Compound; Symmetry; Case; Theory; Remark; top zone-centre optical mode [1/cm]
AlGa2P2As; I-4m2, no. 119; -; DFT (PBEsol); without LO-TO splitting; 429
Be2Ta; Fd-3m, no. 227; -; DFT (PBEsol); without LO-TO splitting; 648
cubic K3Sb; Fm-3m; -; DFT (PBEsol); without LO-TO splitting; 119
GaIn2N3; P-3m1, no. 164; (0001)-plane biaxial strain: +3%; GFN1-xTB (tight binding); without LO-TO splitting; 345